Calculated properties

When a Zn atom (neighbours O at 1.92, 1.96, 1.97 and 1.98 Å; nearest metal Zn at 2.97 Å; 4.26 Å from the defect) at interstitial H (charge 0; as H on metal; nearest metals Ga at 1.8 Å, Ga at 2.5 Å, Zn at 2.7 Å, Zn at 3.1 Å and Zn at 3.3 Å) in amorphous oxide with a metal composition of In:Ga:Zn = 1:3:6 is calculated with HSE06 on r2SCAN geometries (remark: a learned potential made the glass; the isotropic part lacks core polarization; this form is never the stable one in HSE06), the a_iso(⁶⁷Zn) is -6.4 MHz, the ⁶⁷Zn hyperfine tensor eigenvalue closest to zero is -2.6 MHz, the ⁶⁷Zn HFC tensor principal value of intermediate magnitude is -7.8 MHz and the largest-magnitude principal component of the zinc-67 hyperfine interaction is -8.8 MHz.
We ran r2SCAN on a Zn atom (neighbours O at 1.94, 1.96 and 1.99 Å; H at 1.75 Å; nearest metal Zn at 2.77 Å; 1.75 Å from the defect) at interstitial H (charge 0; as H on metal; nearest metals Zn at 1.7 Å, Zn at 1.7 Å, Zn at 2.4 Å, Ga at 3.0 Å and Ga at 3.3 Å) in gallium zinc oxide (amorphous, 1 Ga per 5 Zn) (remark: a learned potential made the glass; the isotropic part lacks core polarization; this form is never the stable one in HSE06) and found that its a_iso(⁶⁷Zn) is -13.3 MHz, its ⁶⁷Zn hyperfine tensor eigenvalue closest to zero is 2.1 MHz, its ⁶⁷Zn HFC tensor principal value of intermediate magnitude is -17.2 MHz and its largest-magnitude principal component of the zinc-67 hyperfine interaction is -24.8 MHz.
When a Zn atom (neighbours O at 1.98, 2.00, 2.02 and 2.02 Å; nearest metal Zn at 2.78 Å; 5.06 Å from the defect) at an O vacancy (charge +1; the missing O was bonded to 1 In, 1 Ga and 1 Zn; nearest metals In at 1.8 Å, Zn at 2.0 Å, Ga at 2.8 Å, In at 3.6 Å and Zn at 4.0 Å) in low-density non-crystalline InGaZnO4 (mass density 4.75 g/cm³) is calculated with r2SCAN (remark: not checked against measurements; a learned potential made the glass; the isotropic part lacks core polarization; this form is never the stable one in HSE06), the a_iso(⁶⁷Zn) is 3.9 MHz, the ⁶⁷Zn hyperfine tensor eigenvalue closest to zero is 2.9 MHz, the ⁶⁷Zn HFC tensor principal value of intermediate magnitude is 3.2 MHz and the largest-magnitude principal component of the zinc-67 hyperfine interaction is 5.7 MHz.
We ran HSE06 on r2SCAN geometries on a Zn atom (neighbours O at 1.94, 1.98, 2.02 and 2.06 Å; nearest metal Zn at 2.64 Å; 3.96 Å from the defect) at an O vacancy holding two H (charge +1; as two H on metals; the missing O was bonded to 1 In and 3 Zn; nearest metals In at 1.9 Å, Zn at 2.1 Å, Zn at 2.2 Å, Zn at 2.4 Å and In at 3.3 Å) in indium zinc oxide (amorphous, 1 In per 3 Zn) (remark: a learned potential made the glass; the structure isn't a minimum in HSE06; the isotropic part lacks core polarization; this form is never the stable one in HSE06) and found that its a_iso(⁶⁷Zn) is -13.2 MHz, its ⁶⁷Zn hyperfine tensor eigenvalue closest to zero is -11.0 MHz, its ⁶⁷Zn HFC tensor principal value of intermediate magnitude is -13.7 MHz and its largest-magnitude principal component of the zinc-67 hyperfine interaction is -15.0 MHz.
We ran LAK on r2SCAN geometries on a Zn atom (neighbours O at 1.90, 1.96, 1.98 and 2.05 Å; nearest metal Zn at 2.84 Å; 4.66 Å from the defect) at interstitial H (charge 0; as H on metal; nearest metals Zn at 1.6 Å, In at 2.2 Å, Ga at 2.5 Å, Ga at 3.1 Å and Ga at 3.2 Å) in amorphous In-Ga-Zn oxide (In:Ga:Zn = 1:3:2) (remark: a learned potential made the glass; the structure isn't a minimum in HSE06; the isotropic part lacks core polarization; this form is never the stable one in HSE06) and found that its a_iso(⁶⁷Zn) is -15.8 MHz, its ⁶⁷Zn hyperfine tensor eigenvalue closest to zero is -8.4 MHz, its ⁶⁷Zn HFC tensor principal value of intermediate magnitude is -14.5 MHz and its largest-magnitude principal component of the zinc-67 hyperfine interaction is -24.6 MHz.
When a Zn atom (neighbours O at 1.96, 1.96, 2.00 and 2.00 Å; H at 1.69 Å; nearest metal Zn at 2.96 Å; 1.69 Å from the defect) at interstitial H (charge 0; as H on metal; nearest metals Zn at 1.7 Å, In at 2.1 Å, In at 2.5 Å, Zn at 2.9 Å and Zn at 3.0 Å) in amorphous In-Zn oxide (In:Zn = 1:2) is calculated with HSE06 on r2SCAN geometries (remark: a learned potential made the glass; the structure isn't a minimum in HSE06; the isotropic part lacks core polarization; this form is never the stable one in HSE06), the a_iso(⁶⁷Zn) is -61.4 MHz, the ⁶⁷Zn hyperfine tensor eigenvalue closest to zero is -44.7 MHz, the ⁶⁷Zn HFC tensor principal value of intermediate magnitude is -59.9 MHz and the largest-magnitude principal component of the zinc-67 hyperfine interaction is -79.5 MHz.
We ran HSE06 on r2SCAN geometries on a Zn atom (neighbours O at 1.88, 1.96 and 1.98 Å; nearest metal Zn at 2.74 Å; 2.07 Å from the defect) at an O vacancy (charge +1; the missing O was bonded to 1 Ga and 2 Zn; nearest metals Ga at 1.8 Å, Zn at 2.1 Å, Zn at 2.3 Å, Zn at 3.2 Å and Ga at 3.4 Å) in amorphous Ga-Zn oxide (Ga:Zn = 1:2) (remark: not checked against measurements; a learned potential made the glass; it may ionize in a larger cell; the isotropic part lacks core polarization; this form is never the stable one in HSE06) and found that its a_iso(⁶⁷Zn) is 96.0 MHz, its ⁶⁷Zn hyperfine tensor eigenvalue closest to zero is 91.0 MHz, its ⁶⁷Zn HFC tensor principal value of intermediate magnitude is 92.0 MHz and its largest-magnitude principal component of the zinc-67 hyperfine interaction is 106 MHz.
When a Zn atom (neighbours O at 1.87, 1.90 and 1.96 Å; nearest metal In at 2.80 Å; 2.21 Å from the defect) at an O vacancy holding one H (charge 0; as H on metal; the missing O was bonded to 2 Ga and 1 Zn; nearest metals In at 1.9 Å, Zn at 2.2 Å, Ga at 2.7 Å, In at 3.0 Å and Ga at 3.1 Å) in amorphous In-Ga-Zn oxide (In:Ga:Zn = 1:1:2) is calculated with HSE06 on r2SCAN geometries (remark: not checked against measurements; a learned potential made the glass; it may ionize in a larger cell; the isotropic part lacks core polarization; this form is never the stable one in HSE06), the a_iso(⁶⁷Zn) is 56.6 MHz, the ⁶⁷Zn hyperfine tensor eigenvalue closest to zero is 50.7 MHz, the ⁶⁷Zn HFC tensor principal value of intermediate magnitude is 52.4 MHz and the largest-magnitude principal component of the zinc-67 hyperfine interaction is 66.7 MHz.